Calculated properties

RbSbO2 (C2/c) by r2SCAN => volume per atom 21.1 Å3/atom
ZnAl2Se2S2 (C2), (10-1) surface by r²SCAN+rVV10 => E_surf 0.77 J/m2
Ti6Co3Li3O16 (P21) by r2SCAN => shear modulus 65 GPa, Young modulus 169 GPa
fluorcaphite (SrCa4P3O12F) by HSE06 => calculated band gap Eg 7.48 eV
zircon-type NbBO4, (101) surface plane by r2SCAN => E_surf 0.90 J/m2
Ba4MgSi2N6 (Fddd) by r2SCAN => density 5.18 g/cm3, energy above the convex hull of competing phases -13 meV atom⁻¹, cohesive energy (E_coh) 4.84 eV atom⁻¹
LiBH4 phase III by HSE06 => calculated Eg (direct) 7.54 eV
Zr5Mn (Cmmm) by r2SCAN => density 6.72 g/cm3, energy above the convex hull of competing phases 114 meV atom⁻¹, cohesive energy (E_coh) 5.21 eV atom⁻¹, density of states at the Fermi level 0.60 per eV per atom
Cs2SnGe3O9 (P63/m) by HSE06 => magnetic moment per atom 0.00 μB per atom
PtMg (P213) by r2SCAN => density 11.36 g/cm3, energy above the convex hull of competing phases 162 meV atom⁻¹, cohesive energy (E_coh) 4.45 eV atom⁻¹, density of states at the Fermi level 0.38 per eV per atom
oldhamite (CaS) by diffusion Monte Carlo on cohesion (with LDA's fixed nodes, against r²SCAN+rVV10) => cohesive energy correction ΔE_coh from diffusion quantum Monte Carlo -0.27 eV atom⁻¹
FeRh4Al5 (P4/mmm) by r2SCAN => enthalpy of formation -0.97 eV atom⁻¹
Al11O15N (P1), (1-10) surface plane by r²SCAN+rVV10 (remark: may be polar) => E_surf 1.82 J/m2
ordered GeSe0.8S0.2 (C2/m) by r²SCAN+rVV10 => shear modulus 51 GPa, Young modulus 122 GPa
FeNi8 (I4/mmm) by r2SCAN => maximum local magnetic moment 3.11 μ_B, μ_0M_s 1.05 T, modulus of the electron spin polarization P(EF) 57.9 %, FM stabilisation energy against the most favourable competing order 57 meV per magnetic atom
Ag2SrSe2 (P-3m1) by r2SCAN => density 6.17 g/cm3, energy above the convex hull of competing phases 1 meV atom⁻¹, cohesive energy (E_coh) 3.55 eV atom⁻¹
spinel Co3Se4 (Fd-3m) by r²SCAN+rVV10 (remark: the magnetic order is undecided) => maximum local magnetic moment 1.99 μ_B, μ_0M_s 0.00 T
RbLiZn3O4 (Cm) by r2SCAN => density 5.16 g/cm3, energy above the convex hull of competing phases 6 meV atom⁻¹, cohesive energy (E_coh) 3.68 eV atom⁻¹
Ti3Ni4As4 (Immm), (121) surface by r2SCAN => E_surf 0.96 J/m2
Co6Y12Te (Im-3) by r2SCAN => volume per atom 24.4 Å3/atom
2H delafossite CrCuO2 by r2SCAN => bulk modulus K 173 GPa; vs measured: CrCuO2 (delafossite, R-3m): bulk modulus 156 GPa (powder, 298 K, 3rd-order Birch-Murnaghan fit, high-pressure XRD)
half-Heusler RhScTe, start: HSE06 by G0W0@HSE06 with spin-orbit coupling => calculated band gap Eg 0.83 eV
Cs3Sb2Br9 (P-3m1) by r²SCAN+rVV10 => shear modulus 9 GPa, Young modulus 22 GPa
antiperovskite RhMn3N (Pm-3m) by r2SCAN => calculated band gap Eg 0.00 eV
Zr2Ge (Pnma) by r2SCAN => enthalpy of formation -0.72 eV atom⁻¹
CoMoTi4 (Cmmm) by r2SCAN => calculated band gap Eg 0.00 eV
pyroxene-type FeGeO3 by r²SCAN+U => shear modulus 53 GPa, Young modulus 139 GPa
HgCd3Te4 (I-42m) by HSE06 => calculated Eg (direct) 1.15 eV; vs measured: Cd0.75Hg0.25Te (alloy, F-43m): optical gap 1.15 eV (film, electrodeposited as x = 0.72, annealed at 300 C with Hg loss, optical absorption)
RuNdBr (P-3m1) by HSE06 (remark: 4f levels left out) => calculated band gap Eg 0.00 eV
Pb2Fe3 (R-3m) by r²SCAN+DMFT at 600 K with a fixed double counting, paramagnetic => paramagnetic DMFT band gap 0.0 eV, largest unscreened (instantaneous) local moment along one axis within DMFT 2.46 μ_B, largest dynamically screened local magnetic moment along a single axis in the paramagnetic phase (DMFT) 2.00 μ_B
Cr2P3O11 (Cc) by HSE06 => calculated Eg (direct) 1.37 eV, density 3.24 g/cm3, energy above the convex hull of competing phases 53 meV atom⁻¹
LaSb3Te6 (P21/m) by r²SCAN+rVV10 => shear modulus 13 GPa, Young modulus 34 GPa